At the DFT-r2SCAN level, rhombohedral Ca$_{3}$ZrTa$_{3}$N$_{8}$ (R$\bar{3}$m) shows an imaginary dielectric function ε$_{2}$ (interband only) at 0.5 eV of 11, an imaginary dielectric function ε$_{2}$ (interband only) at 0.75 eV of 2.0, an imaginary dielectric function ε$_{2}$ (interband only) at 1 eV of 0.75, an imaginary dielectric function ε$_{2}$ (interband only) at 1.25 eV of 1.9, an imaginary dielectric function ε$_{2}$ (interband only) at 1.5 eV of 0.38 and an imaginary dielectric function ε$_{2}$ (interband only) at 2 eV of 0.26.

According to DFT-r2SCAN, orthorhombic PdSnTe (Pca2$_{1}$) has a mean atomic volume of 23.6 Å^3/atom.

At the DFT-r2SCAN level, orthorhombic MoRhIr$_{2}$ (Amm2) shows a Mo 4d partial density of states at the Fermi level per eV per Mo atom of 0.68, a Rh 4d partial density of states at the Fermi level per eV per Rh atom of 0.67 and an Ir 5d partial density of states at the Fermi level per eV per Ir atom of 0.50.

According to r²SCAN+U, rhombohedral La$_{3}$PuO$_{6}$ (R$\bar{3}$) has a distance between the nearest plutonium and oxygen atoms of 2.35 angstrom and a distance between the nearest lanthanum and oxygen atoms of 2.38 angstrom.

At the DFT-r2SCAN level, Ta3V8In (P3m1) shows a modulus of rigidity (G) of 57.7 GPa, a Young's modulus E of 157 GPa, a Poisson coefficient of 0.36, a mass per unit volume of 9.75 g/cm³, a bulk modulus (K) of 185 GPa and a universal anisotropy of 0.05.

At the DFT-r2SCAN level, monoclinic Nb$_{2}$Ni$_{3}$Pt$_{4}$ (C2/m) shows a density of states at the Fermi energy of 0.61 per eV per atom.

At the r²SCAN+rVV10 shifted to the HSE06 gap level, monoclinic CsTl$_{2}$InCl$_{4}$ (P2/m) shows an E$_{onset}$ (direct absorption, α = 1/μm) of 3.10 eV, a calculated absorption onset energy minus bandgap of 0.04 eV, an E$_{onset}$ (direct absorption, α = 10/μm) of 3.79 eV, a direct-transition absorption coefficient α(589 nm) of 0.00 per μm and a photovoltaic efficiency limit of a 0.5 μm film from direct optical transitions of 3.4 %.

At the r²SCAN+rVV10 shifted to the HSE06 gap level, monoclinic CsPaOSe$_{2}$ (P2$_{1}$/m) shows an E$_{onset}$ (direct absorption, α = 1/μm) of 3.20 eV, a calculated absorption onset energy minus bandgap of 0.12 eV, an E$_{onset}$ (direct absorption, α = 10/μm) of 3.29 eV, a direct-transition absorption coefficient α(589 nm) of 0.00 per μm and a photovoltaic efficiency limit of a 0.5 μm film from direct optical transitions of 2.9 %.